Computed values

Bi<sub>2</sub>MgO<sub>6</sub> (#162); GGA-PBEsol; elastic constant C33: 110.8 GPa; elastic constant C44: 46.92 GPa; Poisson's ratio (Hill average): 0.303; longitudinal speed of sound in a polycrystal: 4.656 km/s; transverse speed of sound in a polycrystal: 2.475 km/s; elastic Debye temperature: 351.0 K
SnGa<sub>2</sub>Rh<sub>2</sub> (#164); GGA-PBEsol; elastic constant C33: 267.8 GPa; elastic constant C44: 21.58 GPa; Poisson's ratio (Hill average): 0.371; longitudinal speed of sound in a polycrystal: 4.534 km/s; transverse speed of sound in a polycrystal: 2.052 km/s; elastic Debye temperature: 268.8 K